[DFT-r2SCAN] BaFe2PAs [I4mm], +2.4% uniaxial strain along [110]: average volume per atom = 18.8 Å³ per atom
[DFT-PBEsol] Sc2InAlN4 [R-3m, No. 166], +1% uniaxial strain along [0001]: mean transverse strain ε_trans = -0.184 %
[DFT (LDA)] karelianite (V2O3), +0.75% biaxial strain in the (0001) plane: maximum site-projected spin moment = 0.898 Bohr magnetons; vs observed: unstrained V2O3 (R-3c): ordered moment 1.2 μB (for V)
[DFT-PBEsol] theta-Al2O3 [C2/m]: lowest ω_opt(Γ) (< 0 if imaginary) = 187.2 cm⁻¹, ε∞ (isotropic average) = 3.191; vs observed: Al2O3 (R-3c): electronic permittivity 3.1 (single crystal, 300 K)
[DFT-PBEsol] Ag3NiAl4 [R3, No. 146], on the lattice of Pt3NiAl4: average nearest-neighbour interatomic distance = 2.492 Å, average distance from the Ag site to its 13 nearest neighbors = 2.767 Å
[r2SCAN+rVV10] Sn2OF2 [C2/m, No. 12] (remark: doubtful): hole conductivity effective mass (directional harmonic mean) = 0.738 m₀
[LAK] MnFePtNi5 [Pmmm, No. 47]: density of states within about 0.2 eV of the Fermi energy = 0.355 states/eV per atom, near-EF spin polarization = -19.66 %, maximum site-projected spin moment = 3.790 Bohr magnetons
[DFT-PBE] In2Ga2Sb3P [R3m, No. 160], +1.5% uniaxial strain along [11-20]: a = 4.440 Å, c-axis lattice parameter = 42.98 Å, crystal density = 5.136 g/cm3, average nearest-neighbour interatomic distance = 2.628 Å, minimum distance from In to its nearest neighbors = 2.661 Å, longest In bond length in the first coordination shell = 2.887 Å